Within HISS, an As dangling bond (backed by one Al, one Ga and one In) near the interface of Al<sub>2</sub>O<sub>3</sub> on As-terminated In<sub>0.5</sub>Ga<sub>0.5</sub>As(001) (1.1 Å into the In0.5Ga0.5As from interface 1, the upper As-terminated (001) face of In0.5Ga0.5As against Al2O3, total charge 0, reaction: As• + H2 → As-H + H) (remark: one path at one site in one model; the released atom ends up bonded, not free; more than one step, with one saddle converged; not checked against measurements) is found to have a forward barrier of 0.91 eV and a reverse barrier of 1.29 eV. An H atom (neighbours Ga at 1.80 Å (which has 4 O), In at 1.96 Å (4 O); nearest O at 2.54 and 2.65 Å) at an O vacancy holding one H (charge +1; as H on metal; the missing O was bonded to 1 In, 1 Ga and 1 Zn; nearest metals Ga at 2.0 Å, In at 2.1 Å, Zn at 2.7 Å, In at 3.1 Å and Ga at 3.4 Å) in amorphous InGaZnO<sub>4</sub> quenched at 270 K/ps was studied in HSE06 on r²SCAN geometries (remark: such values missed their lab check, which had only other elements; a learned potential made the glass), where its quadrupole coupling C_Q of ²H equals 0.060 MHz and its field-gradient asymmetry η equals 0.17. GaAs:C (F-43m, N_C = 3.4×10²⁰ cm⁻³, 1.56% of As sites) (periodic dopants in the neutral charge state, lattice vectors of the r2SCAN-relaxed undoped host, spin-orbit effects omitted) was studied in r²SCAN (remark: not checked against measurements), where its number of free holes per dopant equals 1. The initial uptake of tricarbonyl(trimethylenemethane)ruthenium after the inhibitor trichloro(propyl)silane (100 Pa; a layer with a one-molecule gap in each cell wherever it stays) on clean TiN(100) vs. a-SiO<sub>2</sub> with 4.1 OH/nm² (P<sub>prec</sub> = 10 Pa) was studied in transition-state theory on optB88-vdW//r²SCAN+rVV10 (no better than guessing on published processes) (remark: r2SCAN+rVV10 missed its lab check on sticking probabilities; first steps on ideal surfaces, not a film's selectivity; one patch of a glass that a learned potential made; the limits are for a further step that takes 1 s or no time; the reference surface relaxed to a lower form; the slab has a lower form; this approach missed its lab check on selectivity; uptake on TiN(100) is rough), where its lower limit of log10 of the uptake rate on TiN(100) over that on SiO2 (150 °C) equals -2.4, its lower limit of log10 of the uptake rate on TiN(100) over that on SiO2 (250 °C) equals -4.4, its lower limit of log10 of the uptake rate on TiN(100) over that on SiO2 (350 °C) equals -5.6, its upper limit of log10 of the uptake rate on TiN(100) over that on SiO2 (150 °C) equals 4.6, its upper limit of log10 of the uptake rate on TiN(100) over that on SiO2 (250 °C) equals 3.7 and its upper limit of log10 of the uptake rate on TiN(100) over that on SiO2 (350 °C) equals 5.0.